compound, space group, system, method, remark, result
Si, "Fd-3m, cubic", "substitutional Ti on the Si site at the 90° Shockley partial dislocation, Burgers vector 1/6⟨112⟩, line along ⟨110⟩, glide plane (111), core structure: glide set, with the double-period reconstruction, one defect per 15.4 Å of line", HSE06 on r2SCAN geometries, the same calculation in r2SCAN missed its lab check, binding energy to the dislocation in charge state 0 (positive = attractive) 1.00 eV; binding energy to the dislocation in charge state -1 (positive = attractive) 1.22 eV
GaAs, "F-43m, cubic", "Cu interstitial at the Ga-core 30° Shockley partial dislocation, Burgers vector 1/6⟨112⟩, line along ⟨110⟩, glide plane (111), core structure: glide set, with its core atoms paired along the line, one defect per 16.0 Å of line", DFT (r2SCAN), "this method missed its lab check in Si; includes the potential of a charged line, which depends on the cell", "segregation energy to the dislocation with EF at VBM + 0.18 eV, sign chosen so that positive means attraction 0.65 eV; segregation energy to the dislocation with EF at VBM + 0.88 eV, sign chosen so that positive means attraction 0.65 eV"
Mo, Im-3m, "Y on Mo's site at the ⟨100⟩ edge dislocation, Burgers vector ⟨100⟩, line along ⟨011⟩, glide plane (011), one defect per 8.9 Å of line", r2SCAN on PBEsol geometries, this method missed its lab check in other metals, dislocation binding energy Eb (Eb > 0 means attraction) 2.69 eV
SiC, "P6_3mc, hexagonal", "B_C at the Si-core 30° Shockley partial in the basal plane, 4H polytype, Burgers vector 1/3⟨1-100⟩, line along ⟨11-20⟩, glide plane (0001), core structure: glide set, with its core atoms paired along the line, one defect per 12.3 Å of line", HSE06 on r2SCAN geometries, the same calculation in r2SCAN missed its lab check in Si, "segregation energy to the dislocation with EF at VBM + 0.72 eV, sign chosen so that positive means attraction 1.74 eV; segregation energy to the dislocation with EF at VBM + 2.96 eV, sign chosen so that positive means attraction 0.54 eV"
GaN, "P6_3mc, hexagonal", "Se substituting for N at an undissociated basal screw dislocation, Burgers vector 1/3⟨11-20⟩, line along ⟨11-20⟩, core structure: shuffle set, in the middle of a six-membered ring, one defect per 12.7 Å of line", HSE06 on r2SCAN geometries, the same calculation in r2SCAN missed its lab check in Si, binding energy to the dislocation in charge state +1 (positive = attractive) 1.20 eV